- dissociative electron attachment to gas-phase HfCl$_{2}$(NH$_{2}$)$_{2}$ producing HfCl$_{2}$(NH$_{2}$)⁻ and NH$_{2}$: ωB97M-V//ωB97X-D3(BJ) (remark: not checked against measurements) thermochemical threshold at 0 K 3.69 eV
- F⁻ formation via the gas-phase ion-pair process CuF + e → F⁻ + Cu⁺ + e: r2SCAN-D4//ωB97X-D3(BJ) (remark: not checked against measurements) thermochemical threshold at 0 K 9.18 eV